- amorphous form of InGaZnO4, Ga atom (bonded to 4 O; 3.83 Å from the defect) at an O vacancy (charge +2; the missing O was bonded to 2 Ga and 1 Zn; nearest metals Ga at 2.3 Å, Zn at 2.6 Å, Ga at 3.0 Å, Ga at 3.4 Å and Zn at 3.4 Å): r2SCAN meta-GGA (remark: such values missed their lab check; a learned potential made the glass) gallium-71 quadrupolar coupling C_Q 12.1 MHz, quadrupolar asymmetry 0.84
- bare monoclinic-phase HfO2 (-111) substrate, C atom (in C9H17HfN2; bonded to 3 H and N; one of 4 alike) of the adsorbed product of the step HfCp(NMe2)3 → Hf(C5H5)(NMe2)2* + NMe2*, θ = 0.76 nm⁻²: PBEsol ΔSCF on r2SCAN+rVV10 geometries (remark: not checked against measurements; the product may have lower forms) XPS C 1s chemical shift referenced to C bonded to 3 H and one N in gaseous tris(dimethylamido)cyclopentadienylhafnium -0.01 eV
- compacted SiO2 glass, one triplet O2 molecule, diffusion bottleneck in a single cell, Si8O8 ring, centred 1.65 Å from the closest atom of the pristine glass, closest O···O contact 2.43 Å: transition-state theory on r2SCAN+rVV10 (remark: not checked against measurements; the glass is a bond-switching model; the search can miss sites where the gas takes an electron or reacts; uncertain by an order of magnitude or more; a real film may be far more permeable) log10(P in mol/m/s/Pa) for the given cell, dilute-gas regime, 25 °C -37.8, log10(P in mol/m/s/Pa) for the given cell, dilute-gas regime, 200 °C -29.6, log10(P in mol/m/s/Pa) for the given cell, dilute-gas regime, 400 °C -25.3, log10(P in mol/m/s/Pa) for the given cell, dilute-gas regime, 900 °C -20.9
- hydrolytic cleavage of the silicon–germanium bond of the SiGe model compound Si(GeH3)2(OH)-GeH3 by H2O in an aqueous medium, neat H₂O, associative path, 3 added explicit H₂O: ωB97M-V/SMD//B3LYP-D4 (remark: this method missed its lab check) electronic energy of the third intermediate relative to the separated reactants (with the bond broken and a new group on the center) 23.0 kJ/mol, Eel(TS4, H transfer) − Eel(separated reactants) 28.2 kJ mol⁻¹, electronic energy of the post-reaction complex with respect to the separated reactants -97.4 kJ mol⁻¹
- adsorbed Cl atom (Cl_ad) on free-standing monolayer 1T-ZrS2: rev-vdW-DF2 (remark: a carrier spreads over the cell; its spin or shape changed in this method; not checked against measurements) defect formation energy in the neutral charge state, with the chemical potential set by Cl2 gas 0.19 eV
- bare Cu(111), ordered monolayer of the alkyne C8H6 (R-C≡CH → RCC* + ½ H2, R = phenyl): optB88-vdW on rev-vdW-DF2 geometries (remark: not checked against measurements; a small difference, which magnifies errors) ΔE_rxn per additional molecule for a coverage change from 3.64 to 4.55 nm⁻² (exothermic if negative) -1.3 eV, ΔE_rxn per additional molecule for a coverage change from 4.55 to 5.21 nm⁻² (exothermic if negative) -0.4 eV
- gas-phase dissociative electron attachment e⁻ + ZnEt(CF3) → ZnEt + CF3⁻: r2SCAN-D4//ωB97X-D3(BJ) (remark: not checked against measurements) minimum energy thermochemically required for the reaction at 0 K 1.42 eV
- Al3Ni (space group Pnma), stoichiometric compound: RPBE + transition-state theory with r2SCAN vibrations (remark: the same calculation in r2SCAN missed its lab check on diffusion in compounds; leaves out a mechanism that could be faster; a lower path may exist) diffusion activation energy Q of Ni in the c direction at 300 °C (net atomic transport, not tracer) 2.33 eV, base-10 logarithm of the net-transport diffusion coefficient of nickel along [001], as distinct from its tracer value, in cm²/s at 100 °C -32.2, base-10 logarithm of the net-transport diffusion coefficient of nickel along [001], as distinct from its tracer value, in cm²/s at 300 °C -21.2, base-10 logarithm of the net-transport diffusion coefficient of nickel along [001], as distinct from its tracer value, in cm²/s at 400 °C -18.2
- elementary step SiClI2* → SiClI* + I* on the Si-terminated (011) surface of PtSi (axes b < a < c): r2SCAN+rVV10//rev-vdW-DF2 (remark: not checked against measurements; a bond is so stretched that an adsorbate may be little more than its pieces) energy change of the surface reaction, each species adsorbed on its own -0.19 eV
- In2O3(111) (bixbyite, hydroxylated, 3.4 bridging OH/nm²), loss peak (mostly the O-H stretch of OH bonded to three In) in the infrared difference spectrum (after less before, reacting groups only, field normal to the surface, 20 cm-1 line width) of the step O-H* + MoO2Cl2 → O-MoO2Cl* + HCl, cell covering 1.8 square nanometres: r2SCAN+rVV10 (remark: such values missed their lab check in r2SCAN+rVV10; the product may have lower forms) vibrational frequency in the harmonic approximation 3776 cm-1
- β-Si3N4(0001) with mixed OH/NH termination (6.0 and 6.0 groups per nm², respectively), reaction N-H* + Hf(NMe2)4 → N-Hf(NMe2)3* + HNMe2 (Hf(NMe2)4 = tetrakis(dimethylamido)hafnium), cell footprint 1.50 nm²: ωB97M-V//r2SCAN+rVV10 (remark: r2SCAN+rVV10 missed its lab check on barriers; from a constrained structure, not a true saddle; the slab has a lower form) ΔE‡ (from the adsorbed state) 0.65 eV, saddle-point energy relative to the isolated reactants -0.40 eV
- zinc-blende GeSi, substitutional Ni on the Si site: HSE06 hybrid DFT (remark: less sure for a partly filled d or f shell; this method missed its lab check) trap level Et − Ev (0/−1) 0.39 eV, trap depth Ec − Et (0/−1) 0.70 eV
- wurtzite GaN co-doped with Ca (8.33% of cation sites) and Zr (8.33% of cation sites), film orientation (0001), -2% biaxial strain, single quasi-random Ga40Ca4Zr4N48 supercell, mono-domain: DFT (PBEsol) (remark: the same calculation in r2SCAN+rVV10 missed its lab check) effective d33 of a film clamped by its substrate, along the film normal 2.30 pm/V
- thermal-mode ALD of NiSi, step 1 Ni(CO)4, step 2 Si3H8, on the NiSi(111) growth surface with both Ni and Si in the terminating layer, doses: 10 Pa for 2 s then 100 Pa for 10 s, with 5 s purges: a mean-field microkinetic model on optB88-vdW//rev-vdW-DF2 (worse than guessing on published processes) (remark: this model missed its lab check; growth from the precursor alone may be false; the model has no sink for the precursor's carbon, so any that stays limits growth; self-limited growth, off the film's composition, with solid SiC favoured) net areal density of Ni atoms added per cycle at 200 °C 6.0 atoms/nm², net areal density of Si atoms added per cycle at 200 °C 12 atoms/nm²
- Al7InN8 (space group Cm), substitutional Au on the Al site, alloy with ordered site occupancy, 4b crystallographic site with 4 adjacent nitrogen atoms, 1.90 Å away on average: HSE06 hybrid DFT (remark: spin-orbit coupling matters here, and is left out; less sure for a partly filled d or f shell; the host's gap may be too narrow) trap level Et − Ev (−1/−2) 2.68 eV, trap depth Ec − Et (−1/−2) 1.87 eV
- bare C54 TiSi2(001) surface, Hf(NO3)4 adsorbed, cell footprint 1.57 nm²: r2SCAN+rVV10 (remark: a lower, reacted state exists; a structure isn't fully relaxed; includes a rearrangement of the surface; the slab has a lower form) shortest O–Ti distance between the molecule and the surface (O in the molecule, Ti in the surface) 1.97 Å, shortest N–Ti distance between the molecule and the surface (N in the molecule, Ti in the surface) 2.06 Å, largest relative N–O bond length change (elongation) in the adsorbed molecule 13 %, net QTAIM (Bader) charge of the adsorbed species -1.73 e